| Formula | Space group | expt. | Functional | Result |
|---|---|---|---|---|
| Sc₂InAl₂N₅ | R3̄m | - | PET-MAD-S 1.6 (machine-learned potential) | C44 142.5 GPa; Poisson's ratio νH in the Hill approximation 0.221; longitudinal wave speed cL in a polycrystal 8.942 km/s; isotropic aggregate VS 5.352 km/s; elastic Debye temperature θD 810.0 K |
| CuPt-ordered InAlP2 | R3m | - | PET-MAD-S 1.6 (machine-learned potential) | C44 32.51 GPa; Poisson's ratio νH in the Hill approximation 0.282; Vickers hardness (empirical model) 5.493 GPa; longitudinal wave speed cL in a polycrystal 5.707 km/s; isotropic aggregate VS 3.147 km/s; elastic Debye temperature θD 367.0 K |
| Au₂S₃I | R3̄m | - | SevenNet-l3i5 (machine-learned potential) | C44 4.77 GPa |
| MoTiN₂ | R3̄m | - | PET-OMat-S (machine-learned potential) | C44 160.1 GPa; Poisson's ratio νH in the Hill approximation 0.362; longitudinal wave speed cL in a polycrystal 7.794 km/s; isotropic aggregate VS 3.622 km/s; elastic Debye temperature θD 566.6 K |
| NaTi₂CP | P4mm | - | PET-OMAD-S (machine-learned potential) | C44 7.97 GPa |
| bcc Mo | - | C44 111 GPa (single crystal, 298 K), Poisson's ratio 0.32, longitudinal speed of sound 6.3 km/s, transverse speed of sound 3350 m/s (bcc), Debye temperature 450 K (calorimetric, low-temperature limit) | DFT-PBEsol | C44 110.1 GPa; Poisson's ratio νH in the Hill approximation 0.301; longitudinal wave speed cL in a polycrystal 6.611 km/s; isotropic aggregate VS 3.526 km/s; elastic Debye temperature θD 472.2 K |
| Mg₂Cd₄S₃Te₃ | P3m1 | - | PET-OMat-S (machine-learned potential) | C44 11.82 GPa; Poisson's ratio νH in the Hill approximation 0.345; longitudinal wave speed cL in a polycrystal 3.667 km/s; isotropic aggregate VS 1.782 km/s; elastic Debye temperature θD 191.8 K |
| InGa2SbAs2 | P3m1 | - | PET-OMAD-S (machine-learned potential) | C44 23.80 GPa; Poisson's ratio νH in the Hill approximation 0.279; Vickers hardness (empirical model) 4.186 GPa; longitudinal wave speed cL in a polycrystal 4.059 km/s; isotropic aggregate VS 2.246 km/s; elastic Debye temperature θD 249.9 K |